First-principles data

Task: estimate the r2SCAN result for Zr4RhGa [P4/mcc] (on the lattice of Zr4CoGa).
Answer: mean nearest-neighbor separation 2.765 angstrom and avg. NN distance at the Rh site (10 neighbors) 2.772 angstrom

Task: estimate the HSE06 result for paratellurite (tellurium dioxide) (+3% (001) biaxial strain, out-of-plane dimension fixed).
Answer: mean nearest-neighbor separation 1.865 angstrom, d_min(O–first shell) 1.865 angstrom and first-shell O bond distance (max.) 2.132 angstrom

Q: What does PBEsol give for anatase-type stannic oxide (lattice parameters set to ZrO2 values)?
A: The mean nearest-neighbor separation is 2.073 angstrom and the avg. NN distance at the Sn site (6 neighbors) is 2.089 angstrom.

Q: What does r2SCAN give for Pt3In2 [P6_3/mmc, no. 194] ([0001]–[11-20] shear strain: +3.6%)?
A: The mean nearest-neighbor separation is 2.732 angstrom, the d_min(Pt–first shell) is 2.701 angstrom and the first-shell Pt bond distance (max.) is 3.028 angstrom.

Task: estimate the PBEsol result for ReAu3Cu [C2/c] (-3% biaxial strain in the (100) plane, other dimensions held).
Answer: mean nearest-neighbor separation 2.663 angstrom, d_min(Cu–first shell) 2.643 angstrom and first-shell Cu bond distance (max.) 2.943 angstrom

Task: estimate the PBEsol result for Ba3Fe3Si2TaO14 [P321, no. 150] (uud spin arrangement).
Answer: mean nearest-neighbor separation 1.870 angstrom

Q: What does r2SCAN give for CdCu7O8 [P3m1, no. 156] (-1.5% (0001) biaxial strain, out-of-plane dimension fixed)?
A: The mean nearest-neighbor separation is 1.916 angstrom, the d_min(Cd–first shell) is 2.150 angstrom and the first-shell Cd bond distance (max.) is 2.158 angstrom.

Q: What does HSE06 give for a 2D sheet of ordered GeS1.5Se0.5?
A: The mean nearest-neighbor separation is 2.414 angstrom, the height difference Δz between the highest and lowest atoms is 3.122 angstrom, the lattice parameter a is 3.454 angstrom, the unit cell dimension b is 11.93 angstrom and the avg. NN distance at the Ge site (6 neighbors) is 2.431 angstrom.

Q: What does r2SCAN give for MgZr2Mo [P4/mmm] (+2.25% uniaxial strain along [001], other dimensions held)?
A: The mean nearest-neighbor separation is 2.948 angstrom, the d_min(Mo–first shell) is 2.876 angstrom and the first-shell Mo bond distance (max.) is 2.876 angstrom.

Task: estimate the r2SCAN result for Ti2TaCu3 [Cmmm] (on the lattice of Ti2TaAl3).
Answer: mean nearest-neighbor separation 2.792 angstrom and avg. NN distance at the Cu site (12 neighbors) 2.838 angstrom

Task: estimate the PBEsol result for MgSn3 [Pm-3m, no. 221] (lattice parameters set to LaSn3 values).
Answer: mean nearest-neighbor separation 3.345 angstrom and avg. NN distance at the Mg site (12 neighbors) 3.345 angstrom

Task: estimate the r2SCAN result for sodium hexafluoroiridate(IV) (Na2IrF6) [P-31m, no. 162] (pressurized to 10 GPa).
Answer: mean nearest-neighbor separation 1.972 angstrom, d_min(Ir–first shell) 1.925 angstrom and first-shell Ir bond distance (max.) 1.925 angstrom

Q: What does r2SCAN give for Ga3NAs2 [P3m1, no. 156] (lattice parameters set to Ga3NP2 values)?
A: The mean nearest-neighbor separation is 2.151 angstrom and the avg. NN distance at the As site (4 neighbors) is 2.319 angstrom.

Q: What does PBEsol give for SnMn2SeS2 [C2/m, no. 12] (lattice parameters set to SnPt2SeS2 values)?
A: The mean nearest-neighbor separation is 2.432 angstrom and the avg. NN distance at the Mn site (4 neighbors) is 2.393 angstrom.

Task: estimate the r2SCAN result for Ru4Pd4Ni [I4/mmm, no. 139] (+3% [001] uniaxial strain, lateral dimensions fixed).
Answer: mean nearest-neighbor separation 2.625 angstrom, d_min(Ni–first shell) 2.725 angstrom and first-shell Ni bond distance (max.) 2.816 angstrom

Task: estimate the r2SCAN result for PbSi4 [Imm2, no. 44] (lattice parameters set to SnSi4 values).
Answer: mean nearest-neighbor separation 2.383 angstrom and avg. NN distance at the Pb site (4 neighbors) 2.604 angstrom

Q: What does HSE06 give for CsKMg2BiSb [Aem2, no. 39] (lattice parameters set to RbKMg2BiSb values)?
A: The mean nearest-neighbor separation is 3.184 angstrom and the mean first-shell distance at the Cs site is 3.933 angstrom.

Task: estimate the r2SCAN result for Ca6SnSiO2 [P4/mmm, no. 123] (+2.4% (110) biaxial strain, out-of-plane dimension fixed).
Answer: mean nearest-neighbor separation 2.607 angstrom, d_min(Si–first shell) 3.354 angstrom and first-shell Si bond distance (max.) 3.462 angstrom

Q: What does r²SCAN+D3(BJ) give for VSnSe3Te [Cm] (on the lattice of VPtSe3Te)?
A: The mean nearest-neighbor separation is 2.565 angstrom and the avg. NN distance at the Sn site (6 neighbors) is 2.703 angstrom.

Task: estimate the PBEsol result for AuPbTeF [P4/nmm, no. 129] (lattice parameters set to AgPbTeF values).
Answer: mean nearest-neighbor separation 2.723 angstrom and avg. NN distance at the Au site (8 neighbors) 2.930 angstrom

Task: estimate the r2SCAN result for Sc2GeSe [P3m1, no. 156] (lattice parameters set to Sc2GeTe values).
Answer: mean nearest-neighbor separation 2.801 angstrom and avg. NN distance at the Se site (6 neighbors) 2.933 angstrom

Task: estimate the PBEsol result for GdNiPb2 [P4/nmm, no. 129] (lattice parameters set to GdNiSb2 values).
Answer: mean nearest-neighbor separation 2.824 angstrom and mean first-shell distance at the Pb site 3.024 angstrom

Task: estimate the r2SCAN result for Ta2WMo6 [C2/m, no. 12] (+2% [001] uniaxial strain, lateral dimensions fixed).
Answer: mean nearest-neighbor separation 2.744 angstrom, d_min(Mo–first shell) 2.741 angstrom and first-shell Mo bond distance (max.) 2.809 angstrom

Task: estimate the r2SCAN result for ZrAuF6 [Fm-3m, no. 225] (remark: doubtful).
Answer: mean nearest-neighbor separation 2.042 angstrom, lattice parameter a 8.520 angstrom and avg. NN distance at the Zr site (6 neighbors) 2.013 angstrom